Computed values

the reaction acac* → CH3C(O)CHC(CH2)O* + H* on Ru(10-11) (acac: acetylacetonate) was studied in rev-vdW-DF2 (remark: this method missed its lab check), where its activation barrier relative to the adsorbed reactant equals 0.14 eV. Within LAK on r²SCAN geometries, an O atom (bonded to 2 In and 2 Ga; to 2 In and 1 Ga without the defect; 3.65 Å from the defect) at an O vacancy (charge +2; the missing O was bonded to 1 In and 2 Ga; nearest metals Ga at 2.3 Å, Ga at 2.4 Å, In at 2.4 Å, Ga at 3.1 Å and Ga at 3.1 Å) in amorphous indium-gallium oxide (2:1 In:Ga) (remark: such values missed their lab check; a learned potential made the glass; the structure isn't a minimum in HSE06; includes a lasting rearrangement of the glass) is found to have a NQCC C_Q for ¹⁷O of 3.44 MHz. Al-site Ge at the (111) ISF in aluminum antimonide (F-43m) (charge state +1) was studied in r²SCAN (VASP), where its Bader charge of Ge at the site nearest the fault plane equals 0.1 e, its minimum Ge–Sb separation for the site nearest the fault plane equals 2.683 Å, its Ge off-site displacement (site nearest the fault plane) equals 0.01 Å, its Bader charge on Ge in the bulk-like region far from the fault equals 0.1 e, its d_min(Ge–Sb) far from the fault equals 2.684 Å and its off-center displacement of Ge far from the fault equals 0.00 Å. Within ωB97M-V//PBE0-D3(BJ) in PySCF, the gas-phase reaction ZnCl(O2CH) → ZnHCl + CO2 (remark: not checked against measurements) is found to have a ΔH_298K for the reaction of 58.9 kJ mol⁻¹. Within HSE06 on r²SCAN geometries, an In atom (with a share of the trapped electrons; neighbours O at 2.21, 2.21, 2.22, 2.22 and 2.27 Å; nearest metal In at 2.84 Å; 2.5 Å from the defect) at an O vacancy holding one H (charge -1; as H on metal; the missing O was bonded to 3 In and 1 Zn; nearest metals In at 1.9 Å, Zn at 2.3 Å, In at 2.3 Å, In at 2.5 Å and In at 3.7 Å) in amorphous In-Ga-Zn-O (In:Ga:Zn = 5:1:3) (remark: such values missed their lab check, which had only other elements; a learned potential made the glass; it may ionize in a larger cell; metals trap two of the electrons, and in HSE06 such forms are almost never as stable as charge +1) is found to have a quadrupole coupling constant C_Q of ¹¹⁵In of 88 MHz and a quadrupolar asymmetry of 0.86. A Zn atom (bonded to 4 O and 1 H; to 4 O without the defect; 1.92 Å from the defect) at interstitial H (charge -1; as H on metal; nearest metals Zn at 1.7 Å, Zn at 1.8 Å, Zn at 1.9 Å, Ga at 3.1 Å and Ga at 3.5 Å) in amorphous gallium-zinc oxide (2:1 Ga:Zn) was studied in DFT (r2SCAN) (remark: such values missed their lab check; a learned potential made the glass; usually not the lowest form at this charge; includes a lasting rearrangement of the glass), where its ⁶⁷Zn NQCC (C_Q) equals -18.6 MHz and its quadrupolar asymmetry equals 0.59. Within a collision-limit estimate on CCSD(T)//PBE0-D3(BJ), the gas-phase reaction AsMe3 → AsMe2 + Me (remark: not checked against measurements) is found to have an upper-limit estimate of log10(k_∞ / s⁻¹) at T = 200 °C of -11.1, an upper-limit estimate of log10(k_∞ / s⁻¹) at T = 300 °C of -5.9 and an upper-limit estimate of log10(k_∞ / s⁻¹) at T = 400 °C of -2.3. Within rev-vdW-DF2//r²SCAN+rVV10, the etch step (*O)2SiF2 + HF(g) + HF(g) → (*O)SiF3 + *OH + HF(g) (HF breaking the Si-O back bond, with a second HF as the proton's relay; once the site has reacted with 1 HF) on amorphous SiO2 with 1.4 × 10¹⁴ free OH groups/cm² (at the silicon atom that originally has 1.58 and 1.58 Å Si-F bonds and 1.59 and 1.60 Å Si-O bonds, losing the 1.60 Å bond, 1.45 nm² per cell) (remark: r2SCAN+rVV10 missed its lab check on barriers; one patch of a glass that a learned potential made; one site of one small amorphous model; the surface is metastable, as it has a lower form) is found to have a relative TS energy (separated reactants = 0) of -0.26 eV and a reverse barrier from the adsorbed products of 0.54 eV.